| Compound | Space group | Case | Theory | Remark | Result |
|---|---|---|---|---|---|
| monoclinic (P21/c) ZrO2 with Mg on 3.12% of the cation sites and compensating vacancies on 1.56% of the O sites | - | clamped to the polar phase's (111) plane at +1% biaxial strain, in its own lowest orientation, one quasi-random Zr31MgO63 cell | DFT (PBEsol) | not checked against measurements; the monoclinic phase is strongly distorted | energy relative to the polar o-phase (Pca2_1) film 17.2 meV per formula unit |
| dissociative electron attachment to gas-phase GaCl(OH2) producing GaCl⁻ and H2O | - | - | ωB97M-V//ωB97X-D3(BJ) | not checked against measurements | thermodynamic energy threshold E_thr at 0 K 0.14 eV |
| cleavage of hydrogen from surface-bound SiH3Br, with SiH2Br and H both staying adsorbed, on TaSi2(10-12) terminated by silicon | - | - | rev-vdW-DF2 | it probably has a faster way to split | stretched Si-H bond length in the TS geometry (bond breaking) 1.61 Å; ν_imag of the transition state (magnitude, slab frozen) 171 cm^-1; net adsorbate charge at the transition state from Bader analysis -0.27 e; zero-point vibrational energy correction to the forward reaction barrier -0.08 eV |
| MnP-type PdGe | Pnma | r2SCAN structure, axes b < a < c | LAK + Boltzmann transport with a constant mean free path | the same calculation in r2SCAN missed its lab check; a component's sign depends on the scattering that is assumed | ordinary Hall coefficient for B ∥ a and ωcτ ≪ 1 at 295 K (RH < 0 for electrons) -0.223 ×10⁻¹⁰ m³/C; ordinary RH at 295 K (H ∥ b, low-field limit, negative if electron-like) -3.40 ×10⁻¹⁰ m³/C; ordinary part of the weak-field Hall coefficient at 295 K for H//c (RH < 0 if electron-like) -0.036 ×10⁻¹⁰ m³/C; ordinary RH at 295 K (low-field limit, directional average, negative if electron-like) -1.22 ×10⁻¹⁰ m³/C |
| B2 RuSc | Pm-3m | - | r²SCAN + spin-orbit coupling | not checked against measurements | squared free-carrier (Drude) plasma energy 55.8 eV² |
| bare W(110) | - | reaction HfCpCl3 → Hf(C5H5)Cl2* + Cl* (HfCpCl3 = trichloro(cyclopentadienyl)hafnium) at a full inhibitor layer of butanethiol (bound by BuSH → C4H9* + S* + ½ H2; 2.7 per nm²), less one molecule per cell,, 1.48 nm² cell | optB88-vdW//r²SCAN+rVV10 | not checked against measurements | ETS relative to the separated reactants -1.32 eV; ΔE‡ (from the adsorbed state) 0.33 eV; adsorbed-product state energy with respect to the isolated reactants -1.69 eV |
| perovskite SrTiO3 with 3 Ba for Sr in 4 formula units | - | lowest arrangement found, stress-free | DFT-LDA | not checked against measurements; a lower form of the perovskite cell exists | total energy minus the combined energy of 0.25 SrTiO3 and 0.75 BaTiO3, each in the perovskite structure 18.9 meV per formula unit |
| orthorhombic antipolar HfO2 (space group No. 61, Pbca) containing cerium on 6.25% of its cation sites | - | film constrained in plane to the (111) net of the polar phase, biaxially strained by -1%, own lowest-energy orientation, alloy modeled by one Hf30Ce2O64 SQS | HSE06 on r²SCAN+rVV10 geometries | not checked against measurements | energy relative to the polar o-phase (Pca2_1) film -10.4 meV per formula unit |
| ordinary bond between two As atoms in the near-interface region of Al2O3 on (001)-oriented, As-terminated In0.5Ga0.5As | - | 1.2 Å into the In0.5Ga0.5As from interface 2, the lower As-terminated (001) face of In0.5Ga0.5As against Al2O3, total charge +1, reaction: among the atoms of As-H-As, a step that breaks As-As and As-H and forms As-As and O-H | r²SCAN + harmonic transition-state theory | one path at one site in one model; a more direct path may be much lower; more than one step, with one saddle converged; only H's modes are counted; no tunnelling; not checked against measurements | forward-rate isotope ratio, H over D, at T = 125 °C 2.3; forward-rate isotope ratio, H over D, at T = 400 °C 1.8; kinetic isotope effect on the reverse rate constant, kH/kD, at 125 °C 5.0; kinetic isotope effect on the reverse rate constant, kH/kD, at 400 °C 2.7 |
| *Al(CH3)2BrCl + *TiBr3 → *Ti(CH3)Br3 + *Al(CH3)BrCl on Al-terminated Al3Ti(110) | - | - | harmonic transition-state theory on r²SCAN+rVV10//rev-vdW-DF2 | the same calculation in rev-vdW-DF2 missed its lab check on barriers; the saddle is only one stage's, and another may be higher; DFT didn't follow the whole path | log10 of the backward rate constant in site⁻¹ s⁻¹ at 300 °C and unit coverages -1.0 |
| aqueous cleavage of the Si-As bond of SiH2(OH)-AsH2 (a cluster model of arsenic-doped silicon) by OH⁻ | - | associative attack at 1 molar etchant, with 3 more water molecules included explicitly | r²SCAN-D4/SMD//B3LYP-D4 | this method missed its lab check; in ωB97M-V/SMD it lies below a neighboring minimum, so is no barrier from that side | G(TS2) − G(separated reactants) for the Si–As bond-breaking step at 25 °C 3.2 kJ/mol |
| bixbyite In2O3 | Ia-3 | C migration by the interstitial mechanism, path: the lowest for long-range travel, charge +4 | DFT (r2SCAN) | a rival form or path lies close; not checked against measurements | energy barrier to migration with the cell volume changed hydrostatically by -1.5% 1.743 eV; energy barrier to migration with the cell volume changed hydrostatically by +1.5% 1.781 eV; minimum hopping barrier among orientations at ε_biaxial = -2% in the (001) plane 1.628 eV; minimum hopping barrier among orientations at ε_biaxial = +2% in the (001) plane 1.625 eV; migration energy at -1% strain under uniaxial stress along [110], most favorable orientation 1.710 eV; migration energy at +1% strain under uniaxial stress along [110], most favorable orientation 1.750 eV |
| bare, unpassivated (110) RuAl | - | surface Al atom (bonded to 6 Ru and 3 Al, and to N and C of the adsorbate; 0.3 Å below the adsorbate-free surface's top heavy atom) beside intact adsorbed pyridine, θ = 1.00 nm⁻² | r²SCAN+rVV10 | - | length of the shortest aluminum–ruthenium bond 2.39 Å; longest Al-Ru bond distance 2.59 Å; shortest Al-Al bond distance 2.75 Å; longest Al–Al bond length 3.00 Å; surface–adsorbate Al–N bond length 2.10 Å; surface–adsorbate Al–C bond length 2.17 Å |
| hydroxylated wurtzite ZnO(0001), with 5.6 bridging OH per nm² | - | reaction BuSH → SBu* + H* (by S-H scission; BuSH = butanethiol), 1.08 nm² cell, gas at 10 Pa | transition-state theory on optB88-vdW//r²SCAN+rVV10 | r2SCAN+rVV10 missed its lab check on sticking probabilities; includes a rearrangement of the surface; no saddle was found; other bonds change too; the polar slab has an unscreened field; the product can fall back, so it assumes a further step that takes 1 s | log10 of the net turnover frequency in s⁻¹ at 150 °C, neglecting competing reactions 4.4; log10 of the net turnover frequency in s⁻¹ at 250 °C, neglecting competing reactions 3.4; log10 of the net turnover frequency in s⁻¹ at 350 °C, neglecting competing reactions 0.7; log10 of the net turnover frequency in s⁻¹ at 450 °C, neglecting competing reactions -1.3 |
| polar orthorhombic ZrO2 (space group Pca2_1) with 6.25% of the cations replaced by Sc and 6.25% by Ta | - | fully relaxed, one Zr28Sc2Ta2O64 SQS, uniform shift-across (SA) switching path through Pbcm, O passing through the cation planes | DFT (r2SCAN) | not checked against measurements | barrier height for polarization switching 138.5 meV per formula unit; energy of the switched state relative to the initial state, with the dopant sites unchanged 0.4 meV per formula unit; Psp (half the switching charge along c) 68.5 μC/cm2 |
| reaction HfCp(NH)* → HfCpN* + H* on Hf/N-terminated HfN(100) | - | - | rev-vdW-DF2 | the program warned about an electronic state; the barrier may be too low, as DFT didn't follow the whole path | stretched N-H bond length in the TS geometry (bond breaking) 1.46 Å; ν_imag of the transition state (magnitude, slab frozen) 1262 cm^-1; net adsorbate charge at the transition state from Bader analysis -0.63 e; zero-point vibrational energy correction to the forward reaction barrier -0.11 eV |